A neutral tellurium antisite on the platinum site in PtTe [R3̄m] (28-atom cell, Te-rich) was studied in PET-OMat-S (machine-learned potential), where its defect formation enthalpy ΔH_f equals 0.38 eV. a (010)-oriented ordered Mg₀.₂₅Zn₀.₇₅S₀.₇₅Se₀.₂₅ surface [Cm] (9.7 Å film) was studied in TPSS, where its calculated band gap E_g equals 2.82 eV. Within PET-OMat-S+D3(BJ) (machine-learned potential), a (112̄0)-oriented Cs₂O surface [R3̄m] (4.3 Å film) is found to have a γ_surf of 0.19 J m-2. Within DFT-PBE, the (11-20) surface of CoAgAs2 [P-3m1] (5.7 Å film) is found to have an E_vac − E_F of 4.78 eV. Within DFT-PBEsol, WSiC₂ [R3m] is found to have a lattice parameter a of 3.088 angstrom and a unit cell dimension c of 16.76 angstrom. Within HSE06@PBE, a (010)-oriented GaAl₂P₃ surface [Cc] (5.8 Å film) is found to have a calculated band gap E_g of 1.10 eV. a (112̄0)-oriented PtCu surface [P6̄m2] (8.2 Å film) was studied in PW91 (remark: doubtful: it includes the strain energy of another functional's geometry), where its γ_surf equals 2.10 J m-2. Within DFT-PBE, a nitrogen dopant on an oxygen site in Ba₂CaOsO₆ [Fm3̄m] (16.7% N) is found to have a lattice parameter a of 8.476 angstrom, an avg. dopant–NN distance of 1.752 angstrom and a change in average atomic volume of 1.235 %. MgZnSiO4 [I212121] was studied in DFT-PBEsol, where its lattice parameter a equals 6.516 angstrom, its unit-cell edge length b equals 6.827 angstrom and its unit cell dimension c equals 7.134 angstrom. A phosphorus dopant on a sulfur site in a sheet of ordered AlTe₀.₅Se₀.₂₅S₀.₂₅ (1 in 4) was studied in DFT (LDA) (remark: doubtful: it includes the strain energy of another functional's geometry), where its substitution energy E_sub equals 1.99 eV. A (111) slab of Ru (about 13 Å thick) was studied in DFT (LDA), where its DOS within ~0.2 eV of E_F equals 1.215 states/eV per atom. a (100)-oriented PtPdF₈ surface [C2] (6.7 Å film) was studied in PET-MAD-S 1.6 (machine-learned potential), where its γ_surf equals 0.62 J m-2. Within DFT (LDA), a (100) film of Ga2Al2P3Cl3 (about 10 Å thick (on the ordered crystal's own axes), with N for the outermost P) is found to have a CBM depth below vacuum of 4.63 eV. a (100)-oriented PdSeS surface [Pca2₁] (8.8 Å film) was studied in DFT-PBEsol, where its γ_surf equals 0.61 J m-2. Within PET-OMAD-S (machine-learned potential), a niobium dopant on a hafnium site in HfZrTiN₃ [P3m1] (1 in 4) is found to have a substitution energy E_sub of 1.44 eV. Within HSE06@PBE, CdBiO₂Cl [P2₁/m] is found to have a calculated band gap E_g of 4.01 eV. a (110)-oriented NbP surface [I4₁md] (3.5 Å film) was studied in DFT-PBEsol, where its E_vac − E_F equals 4.35 eV. Within DFT-PBE, a (100)-oriented ordered ZnS₀.₄Se₀.₄Te₀.₂ surface [I4̄m2] (6.1 Å film) is found to have an ionization energy of 5.22 eV. HfVSi [P4/nmm] was studied in rSCAN, where its DOS within ~0.4 eV of E_F equals 0.447 states/eV per atom. Within PET-MAD-S 1.6 (machine-learned potential), MgCdZnHgTe4 [Aem2] is found to have an E_form of -0.62 eV/atom. a (101̄0)-oriented L11 NiCu surface [R3̄m] (5.7 Å film) was studied in DFT-PBEsol, where its E_vac − E_F equals 4.90 eV. An antimony dopant on a molybdenum site in MoC [P6₃/mmc] (1 in 18) was studied in DFT-PBEsol (remark: doubtful), where its substitution energy E_sub equals 4.99 eV. ScGaAl₂O₆ [Cm] was studied in HSEsol, where its calculated band gap E_g equals 5.52 eV. Within DFT-PBE, a sheet of In4BrCl3 (remark: doubtful) is found to have an ionization energy of 5.02 eV.